compound; system; theory; remark; intrinsic activation energy of the surface step, from the adsorbed reactant [eV]
transfer of CH2CHCCH2 from adsorbed Ir(CH2CHCCH2) to the Ir(211) surface, leaving an Ir adatom; -; r2SCAN+rVV10//rev-vdW-DF2; "the same calculation in rev-vdW-DF2 missed its lab check; the saddle is mainly another motion than the bond's breaking"; 1.05
Al(CH3CH(CH2)CH3)(acac)* → Al(acac)* + CH3CH(CH2)CH3* on the Al/Co-terminated CoAl(110) surface; acac: acetylacetonate; optB88-vdW//rev-vdW-DF2; "the same calculation in rev-vdW-DF2 missed its lab check; the program warned about an electronic state; an earlier saddle may be higher"; 0.73
CH3C(C)CCH3* → CH3C(C)CCH2* + H* on Ru(0001); -; rev-vdW-DF2; this method missed its lab check; 0.33
transfer of PF2 from adsorbed Mo(PF2) to the Mo(110) surface, leaving a Mo adatom; -; r2SCAN+rVV10//rev-vdW-DF2; "the same calculation in rev-vdW-DF2 missed its lab check; the saddle has no imaginary mode on a rigid slab"; 0.15